Simulation summary

r2SCAN+rVV10 run on R-3m NaScO2(10-14) on P42/mnm SnO2(100), fit 3 finished: work of separation = 1.18 J m⁻², shortest nearest-neighbour distance across the interface = 2.05 Å, interface dipole Δ = -2.03 eV
r2SCAN+rVV10 with HSE06 band edges run on Pnma CaTiO3(010) on R-3m NaN3(01-12) finished: valence band lineup (film measured from the substrate) = -0.358 eV, conduction band lineup (film measured from the substrate) = -1.67 eV
r2SCAN+rVV10 run on rhombohedral InGaZnO4(11-20) covered by fluorite-type NiSi2(110), lattice match 2 (remark: this method failed a lab check: work of separation) finished: work of separation = 1.43 J m⁻²
r2SCAN+rVV10 with HSE06 band edges run on hexagonal MoS2(0001)/cubic C(111) interface finished: valence band lineup (film measured from the substrate) = 1.15 eV, conduction band lineup (film measured from the substrate) = -2.71 eV
r2SCAN+rVV10 run on α-BiTaO4(010) covered by antifluorite Li2O(111) finished: work of separation = 1.17 J m⁻², shortest nearest-neighbour distance across the interface = 1.78 Å, interface dipole Δ = -1.09 eV
r2SCAN+rVV10 run on tetragonal BaTiO3(100) covered by cubic Si(110) finished: work of separation = 1.46 J m⁻², shortest nearest-neighbour distance across the interface = 1.65 Å, interface dipole Δ = 0.560 eV
r2SCAN with HSE06 band edges run on Ge(001)/CoSi interface finished: Φ_Bn = 0.601 eV, Φ_Bp = 0.0516 eV
r2SCAN+rVV10 with HSE06 band edges run on cubic Ge(110)/cubic InP(110) interface finished: valence band lineup (film measured from the substrate) = 0.880 eV, conduction band lineup (film measured from the substrate) = 0.169 eV; vs expt.: the interface of Ge with InP: valence band offset 0.64 eV (Ge's edge is the higher, photoemission), conduction band offset 0.04 eV (in size, (110) face, amorphous Ge overlayer, photoemission)